{"compound": "body-centered cubic Au", "method": "BLYP", "remark": "doubtful", "density of states within about 0.2 eV of the Fermi level [states/eV per atom]": 0.283}
{"compound": "ordered Mg₂Ge₀.₅Si₀.₅O₄", "space_group": "P3m1", "system": "under biaxial strain of +2.25% in the (10-10) plane", "method": "PBEsol", "volume [Å³/atom]": 11.0}
{"compound": "Cs₂ZrBr₃I₃", "space_group": "R3m", "system": "under biaxial strain of +3% in the (0001) plane", "method": "r²SCAN", "remark": "doubtful", "mean electron mass [m_e]": 1.68}
{"compound": "ordered Hg₀.₅Cd₀.₅S", "space_group": "P3m1", "method": "PBEsol", "density [g/cm³]": 6.220, "mean distance to the nearest neighbour [Å]": 2.534, "lattice constant a [Å]": 4.150, "lattice constant c [Å]": 6.751, "mean distance from the Cd site to its 4 nearest neighbours [Å]": 2.530}